Calculated properties

A 2D sheet of CdSnSe2 was studied in SevenNet-l3i5 (machine-learned potential), where its ΔHf equals -0.39 eV per atom.
In4AuNi7 in P2/m was studied in r²SCAN+rVV10 (remark: doubtful: it includes the strain energy of another functional's geometry), where its ΔHf equals -0.08 eV per atom.
Hf2ZrTiS8 in P-42m was studied in PBEsol, where its ΔHf equals -1.31 eV per atom.
Within PBE, SnNiTm in Pnma is found to have a ΔHf of -0.67 eV per atom.
Within LDA, Al7P4As3 in R3m (R3m-type order, 29% pairs of dissimilar atoms) (remark: doubtful: it includes the strain energy of another functional's geometry) is found to have a ΔHf of -0.55 eV per atom.
BiTaSe4 in P2/m was studied in PET-OMat-S (machine-learned potential) (remark: doubtful: it includes the strain energy of another functional's geometry), where its ΔHf equals -0.49 eV per atom.
ZnPtTi2 in P4mm was studied in LAK (remark: doubtful: it includes the strain energy of another functional's geometry), where its ΔHf equals -0.59 eV per atom.
Pb2ScAu in Fm-3m was studied in PET-MAD-S 1.6 (machine-learned potential), where its ΔHf equals -0.04 eV per atom.
Ti4AlInN2 in P-6m2 was studied in PET-OMAD-S (machine-learned potential), where its ΔHf equals -1.27 eV per atom.
Within PBEsol, antarcticite (CaH12O6Cl2) is found to have a ΔHf of -1.31 eV per atom. As measured, it has a formation enthalpy of -2625 kJ/mol, or -1.296 eV/atom (trigonal).
Within PET-OMat-S (machine-learned potential), PdYC2 in Amm2 is found to have a ΔHf of -0.23 eV per atom.
Within PBEsol, Ga2In2SiO8 in C2/m is found to have a ΔHf of -1.98 eV per atom.
Within PBEsol, SbNbC2 in P63mc (remark: doubtful: it relaxed to a cell whose proportions differ from the given one's by over 8%) is found to have a ΔHf of 0.80 eV per atom.
Within PBEsol, Al4PtCo2Ru in Cmmm is found to have a ΔHf of -0.76 eV per atom.
Within MACE-MPA-0 (machine-learned potential), LiAgSO4 in P63 is found to have a ΔHf of -1.49 eV per atom.
RuZnSrO4 in I4mm was studied in revPBE, where its ΔHf equals -1.37 eV per atom.
Within MACE-MPA-0 (machine-learned potential), Hf5NbC2N4 in P-3m1 is found to have a ΔHf of -1.48 eV per atom.
TaYBa2F12 in C222 was studied in PET-MAD-S 1.6 (machine-learned potential), where its ΔHf equals -4.08 eV per atom.
Within PBE+U, Cu2CoF4 in P4122 is found to have a ΔHf of -1.63 eV per atom.
Within r²SCAN+rVV10, SiPS3 in Pc is found to have a ΔHf of -0.26 eV per atom.
Sn3SiO8 in Immm was studied in RPBE (remark: doubtful: it includes the strain energy of another functional's geometry), where its ΔHf equals -1.53 eV per atom.
ZrCrNi2B2 in P-62m was studied in PBE, where its ΔHf equals -0.43 eV per atom.
TaNbC2 in P-6m2 was studied in PBE, where its ΔHf equals -0.22 eV per atom.
Within MACE-MPA-0 (machine-learned potential), Fe2CuAuSb2 in P-4m2 is found to have a ΔHf of 0.19 eV per atom.